Relaxed structures from a DFT study of these cases:
- a 2-atom Re cluster on Al(111)
- a single Re adatom on Al(111)
- a 3-atom Re cluster on Al(111)
- a 4-atom Re cluster on Al(111)
- a 5-atom Re cluster on Al(111)
- a 6-atom Re cluster on Al(111)

They can include metastable forms and reference structures, such as a clean host or a free molecule. Learned potentials proposed many of the starting structures, and made any amorphous part.

A slab (Al64Re6), relaxed in r2SCAN+rVV10 with the first 32 atoms held:
70
Lattice="11.284 0 0 5.642 9.7722 0 0 0 25.4" pbc="T T F"
Al 1.41 0.814 2
Al 4.232 0.814 2
Al 7.052 0.814 2
Al 9.874 0.814 2
Al 2.821 3.257 2
Al 5.642 3.257 2
Al 8.463 3.257 2
Al 11.284 3.257 2
Al 4.232 5.7 2
Al 7.052 5.7 2
Al 9.874 5.7 2
Al 12.694 5.7 2
Al 5.642 8.143 2
Al 8.463 8.143 2
Al 11.284 8.143 2
Al 14.105 8.143 2
Al 2.821 1.629 4.303
Al 5.642 1.629 4.303
Al 8.463 1.629 4.303
Al 11.284 1.629 4.303
Al 4.232 4.072 4.303
Al 7.052 4.072 4.303
Al 9.874 4.072 4.303
Al 12.694 4.072 4.303
Al 5.642 6.515 4.303
Al 8.463 6.515 4.303
Al 11.284 6.515 4.303
Al 14.105 6.515 4.303
Al 7.052 8.958 4.303
Al 9.874 8.958 4.303
Al 12.694 8.958 4.303
Al 15.516 8.958 4.303
Al 8.408 0.035 6.426
Al 15.473 7.322 6.535
Al 2.797 0.017 6.627
Al 4.211 2.43 6.592
Al 9.89 2.429 6.638
Al 7.077 2.464 6.586
Al 12.697 2.491 6.575
Al 8.473 4.848 6.599
Al 5.603 4.894 6.643
Al 11.251 4.927 6.58
Al 7.134 7.283 6.561
Al 9.897 7.369 6.598
Al 5.661 9.745 6.581
Al 11.27 9.77 6.586
Al 12.71 7.33 6.687
Al 14.068 4.916 6.826
Al 5.729 7.458 8.749
Al 15.037 9.095 8.656
Al 11.534 1.58 8.815
Al 4.331 0.774 8.903
Al 7.215 0.867 8.879
Al 5.73 3.053 8.864
Al 9.684 5.984 8.901
Al 2.739 3.038 8.983
Al 7.136 5.335 8.965
Al 11.245 8.214 9.021
Al 8.764 3.243 9.107
Al 8.167 8.396 9.13
Al 11.484 4.136 9.211
Al 4.316 5.182 9.288
Al 13.088 6.22 9.474
Re 9.357 1.16 10.439
Re 5.754 9.402 10.414
Re 13.307 8.724 10.523
Al 2.27 0.915 10.576
Re 15.243 7.34 10.569
Re 8.429 0.245 12.371
Re 16 8.661 12.42

A slab (Al64Re6, net moment 1.2 μB), relaxed in r2SCAN+rVV10 with the first 32 atoms held:
70
Lattice="11.284 0 0 5.642 9.7722 0 0 0 25.4" pbc="T T F"
Al 1.41 0.814 2
Al 4.232 0.814 2
Al 7.052 0.814 2
Al 9.874 0.814 2
Al 2.821 3.257 2
Al 5.642 3.257 2
Al 8.463 3.257 2
Al 11.284 3.257 2
Al 4.232 5.7 2
Al 7.052 5.7 2
Al 9.874 5.7 2
Al 12.694 5.7 2
Al 5.642 8.143 2
Al 8.463 8.143 2
Al 11.284 8.143 2
Al 14.105 8.143 2
Al 2.821 1.629 4.303
Al 5.642 1.629 4.303
Al 8.463 1.629 4.303
Al 11.284 1.629 4.303
Al 4.232 4.072 4.303
Al 7.052 4.072 4.303
Al 9.874 4.072 4.303
Al 12.694 4.072 4.303
Al 5.642 6.515 4.303
Al 8.463 6.515 4.303
Al 11.284 6.515 4.303
Al 14.105 6.515 4.303
Al 7.052 8.958 4.303
Al 9.874 8.958 4.303
Al 12.694 8.958 4.303
Al 15.516 8.958 4.303
Al 4.228 2.389 6.529
Al 7.193 2.451 6.493
Al 8.504 4.945 6.525
Al 11.328 4.869 6.516
Al 14.106 4.926 6.522
Al 6.965 7.329 6.482
Al 8.443 9.649 6.502
Al 11.225 0.079 6.594
Al 9.908 7.274 6.591
Al 12.67 7.367 6.612
Al 15.478 7.375 6.574
Al 14.048 9.74 6.578
Al 9.915 2.497 6.778
Al 5.711 4.835 7.289
Al 1.553 2.422 7.378
Al 11.266 9.657 7.378
Re 3.548 0.916 8.646
Al 5.799 2.347 8.607
Re 8.182 3.624 8.685
Re 3.626 3.821 8.676
Al 7.5 6.27 8.792
Al 12.629 4.926 8.948
Al 15.63 8.929 8.915
Al 10.066 5.543 8.964
Al 7.052 9.225 8.986
Al 8.156 1.029 9.145
Al 3.686 6.341 9.229
Al 9.545 8.155 9.339
Al 10.588 2.886 9.402
Al 12.293 7.608 9.36
Re 5.752 4.717 9.966
Al 1.833 2.418 10.121
Al 5.734 0.209 10.297
Al 5.876 7.224 10.599
Re 4.429 2.468 10.801
Re 6.88 2.609 10.853
Al 8.136 4.883 11.033
Al 3.147 0.25 11.234

A slab (Al64Re6, net moment 0.3 μB), relaxed in r2SCAN+rVV10 with the first 32 atoms held:
70
Lattice="11.284 0 0 5.642 9.7722 0 0 0 25.4" pbc="T T F"
Al 1.41 0.814 2
Al 4.232 0.814 2
Al 7.052 0.814 2
Al 9.874 0.814 2
Al 2.821 3.257 2
Al 5.642 3.257 2
Al 8.463 3.257 2
Al 11.284 3.257 2
Al 4.232 5.7 2
Al 7.052 5.7 2
Al 9.874 5.7 2
Al 12.694 5.7 2
Al 5.642 8.143 2
Al 8.463 8.143 2
Al 11.284 8.143 2
Al 14.105 8.143 2
Al 2.821 1.629 4.303
Al 5.642 1.629 4.303
Al 8.463 1.629 4.303
Al 11.284 1.629 4.303
Al 4.232 4.072 4.303
Al 7.052 4.072 4.303
Al 9.874 4.072 4.303
Al 12.694 4.072 4.303
Al 5.642 6.515 4.303
Al 8.463 6.515 4.303
Al 11.284 6.515 4.303
Al 14.105 6.515 4.303
Al 7.052 8.958 4.303
Al 9.874 8.958 4.303
Al 12.694 8.958 4.303
Al 15.516 8.958 4.303
Al 7.144 2.342 6.496
Al 4.26 2.508 6.478
Al 5.608 4.984 6.489
Al 14.037 4.963 6.495
Al 11.29 9.714 6.53
Al 1.422 2.442 6.627
Al 9.899 2.39 6.621
Al 11.209 4.881 6.582
Al 7.054 7.302 6.637
Al 15.489 7.343 6.624
Al 14.138 9.695 6.641
Al 5.659 9.759 6.577
Al 8.387 4.824 6.686
Al 9.813 7.321 6.669
Al 12.648 7.348 6.712
Al 8.392 9.745 6.693
Al 5.913 3.398 8.539
Al 4.285 1 8.611
Al 3.215 3.716 8.747
Al 7.191 0.58 8.921
Al 10.008 0.593 8.928
Al 11.133 3.328 8.932
Al 8.573 2.988 9.048
Al 9.582 5.733 9.011
Al 12.419 5.679 8.953
Al 5.075 6.154 9.03
Al 6.422 8.491 9.017
Al 11.096 8.08 9.088
Al 14.139 7.911 9.198
Al 1.542 1.334 9.307
Al 8.665 9.065 10.444
Al 7.399 5.009 10.472
Re 14.313 5.707 10.574
Re 5.376 0.3 10.708
Re 6.678 2.406 10.701
Re 12.943 3.641 10.672
Re 4.917 4.141 10.718
Re 3.599 2.076 10.805

A slab (Al64Re6, net moment 1.1 μB), relaxed in r2SCAN+rVV10 with the first 32 atoms held:
70
Lattice="11.284 0 0 5.642 9.7722 0 0 0 25.4" pbc="T T F"
Al 1.41 0.814 2
Al 4.232 0.814 2
Al 7.052 0.814 2
Al 9.874 0.814 2
Al 2.821 3.257 2
Al 5.642 3.257 2
Al 8.463 3.257 2
Al 11.284 3.257 2
Al 4.232 5.7 2
Al 7.052 5.7 2
Al 9.874 5.7 2
Al 12.694 5.7 2
Al 5.642 8.143 2
Al 8.463 8.143 2
Al 11.284 8.143 2
Al 14.105 8.143 2
Al 2.821 1.629 4.303
Al 5.642 1.629 4.303
Al 8.463 1.629 4.303
Al 11.284 1.629 4.303
Al 4.232 4.072 4.303
Al 7.052 4.072 4.303
Al 9.874 4.072 4.303
Al 12.694 4.072 4.303
Al 5.642 6.515 4.303
Al 8.463 6.515 4.303
Al 11.284 6.515 4.303
Al 14.105 6.515 4.303
Al 7.052 8.958 4.303
Al 9.874 8.958 4.303
Al 12.694 8.958 4.303
Al 15.516 8.958 4.303
Al 9.795 7.326 6.548
Al 12.789 7.288 6.485
Al 2.786 0.034 6.585
Al 8.48 0.046 6.596
Al 11.276 0.08 6.57
Al 9.897 2.53 6.609
Al 12.681 2.526 6.625
Al 2.872 4.858 6.558
Al 5.636 4.852 6.581
Al 8.436 4.891 6.588
Al 7.007 7.34 6.564
Al 15.532 7.367 6.577
Al 11.286 9.763 6.575
Al 4.274 2.416 6.655
Al 7.028 2.459 6.651
Al 11.273 4.924 6.679
Al 11.443 7.88 8.607
Al 7.165 0.844 8.934
Al 1.311 0.977 8.895
Al 9.919 1.002 8.918
Al 2.912 3.156 8.948
Al 8.409 3.292 8.903
Al 4.307 5.622 8.888
Al 6.886 5.602 8.902
Al 13.015 5.684 8.856
Al 5.562 8.213 8.879
Al 8.11 8.189 8.89
Al 14.27 8.216 8.932
Al 4.11 0.546 8.97
Al 9.506 5.817 8.958
Al 5.636 3.1 9.444
Al 11.23 3.601 9.438
Re 11.34 6.034 10.631
Re 9.927 8.09 10.627
Re 12.53 8.656 10.749
Re 5.566 0.849 10.961
Re 11.962 7.288 12.599
Re 10.375 9.088 12.69

A slab (Al64Re6), relaxed in RPBE with the first 32 atoms held:
70
Lattice="11.4993 0 0 5.7497 9.9587 0 0 0 25.8846" pbc="T T F"
Al 1.437 0.83 2.038
Al 4.313 0.83 2.038
Al 7.187 0.83 2.038
Al 10.062 0.83 2.038
Al 2.875 3.319 2.038
Al 5.75 3.319 2.038
Al 8.624 3.319 2.038
Al 11.499 3.319 2.038
Al 4.313 5.809 2.038
Al 7.187 5.809 2.038
Al 10.062 5.809 2.038
Al 12.936 5.809 2.038
Al 5.75 8.298 2.038
Al 8.625 8.298 2.038
Al 11.499 8.298 2.038
Al 14.374 8.298 2.038
Al 2.875 1.66 4.385
Al 5.75 1.66 4.385
Al 8.625 1.66 4.385
Al 11.499 1.66 4.385
Al 4.313 4.15 4.385
Al 7.187 4.15 4.385
Al 10.062 4.15 4.385
Al 12.936 4.15 4.385
Al 5.75 6.639 4.385
Al 8.625 6.639 4.385
Al 11.499 6.639 4.385
Al 14.374 6.639 4.385
Al 7.187 9.129 4.385
Al 10.062 9.129 4.385
Al 12.936 9.129 4.385
Al 15.812 9.129 4.385
Al 13.037 7.417 6.592
Al 2.853 0.041 6.699
Al 5.753 0.008 6.691
Al 8.628 0.066 6.714
Al 11.492 0.097 6.664
Al 10.082 2.595 6.7
Al 12.926 2.579 6.715
Al 2.922 4.949 6.674
Al 5.748 4.945 6.677
Al 8.601 4.997 6.718
Al 7.136 7.485 6.67
Al 9.962 7.459 6.654
Al 15.823 7.519 6.683
Al 4.371 2.467 6.778
Al 7.152 2.51 6.798
Al 11.483 5.023 6.845
Al 11.648 8.031 8.707
Al 1.375 1.031 9.013
Al 10.174 1.093 9.038
Al 4.399 5.721 9.014
Al 5.668 8.381 8.993
Al 8.238 8.376 9.031
Al 2.982 3.233 9.075
Al 8.591 3.367 9.069
Al 7.006 5.672 9.052
Al 13.284 5.831 9.059
Al 14.572 8.416 9.076
Al 4.213 0.574 9.168
Al 7.374 0.876 9.189
Al 9.663 5.95 9.207
Al 5.756 3.119 9.746
Al 11.453 3.727 9.702
Re 10.117 8.232 10.736
Re 11.605 6.171 10.89
Re 12.753 8.757 10.856
Re 5.702 0.811 11.194
Re 12.487 7.277 12.794
Re 10.805 8.998 12.849

A slab (Al64Re6), relaxed in PBEsol with the first 32 atoms held:
70
Lattice="11.3542 0 0 5.6771 9.833 0 0 0 25.558" pbc="T T F"
Al 1.419 0.819 2.012
Al 4.258 0.819 2.012
Al 7.096 0.819 2.012
Al 9.935 0.819 2.012
Al 2.838 3.277 2.012
Al 5.677 3.277 2.012
Al 8.516 3.277 2.012
Al 11.354 3.277 2.012
Al 4.258 5.735 2.012
Al 7.096 5.735 2.012
Al 9.935 5.735 2.012
Al 12.773 5.735 2.012
Al 5.677 8.194 2.012
Al 8.516 8.194 2.012
Al 11.354 8.194 2.012
Al 14.193 8.194 2.012
Al 2.838 1.639 4.33
Al 5.677 1.639 4.33
Al 8.516 1.639 4.33
Al 11.354 1.639 4.33
Al 4.258 4.097 4.33
Al 7.096 4.097 4.33
Al 9.935 4.097 4.33
Al 12.773 4.097 4.33
Al 5.677 6.556 4.33
Al 8.516 6.556 4.33
Al 11.354 6.556 4.33
Al 14.193 6.556 4.33
Al 7.096 9.014 4.33
Al 9.935 9.014 4.33
Al 12.773 9.014 4.33
Al 15.613 9.014 4.33
Al 12.879 7.33 6.506
Al 2.82 0.05 6.62
Al 5.681 0.01 6.607
Al 8.53 0.065 6.628
Al 11.353 0.092 6.592
Al 9.959 2.564 6.635
Al 2.884 4.889 6.607
Al 5.676 4.88 6.604
Al 8.491 4.926 6.641
Al 7.042 7.386 6.587
Al 9.827 7.364 6.558
Al 15.63 7.416 6.609
Al 4.31 2.44 6.721
Al 7.064 2.476 6.723
Al 12.762 2.551 6.654
Al 11.343 4.975 6.778
Al 11.469 7.926 8.574
Al 1.359 0.996 8.924
Al 10.046 1.053 8.938
Al 4.357 5.633 8.925
Al 6.934 5.601 8.949
Al 5.614 8.254 8.903
Al 8.155 8.254 8.897
Al 14.406 8.307 8.948
Al 2.921 3.204 9.003
Al 8.48 3.304 8.985
Al 13.137 5.807 8.972
Al 4.141 0.566 9.073
Al 7.277 0.831 9.057
Al 9.556 5.855 9.075
Al 11.346 3.664 9.523
Al 5.672 3.059 9.585
Re 9.989 8.105 10.6
Re 12.593 8.599 10.692
Re 11.448 6.064 10.758
Re 5.648 0.776 11.048
Re 12.359 7.147 12.622
Re 10.714 8.858 12.68
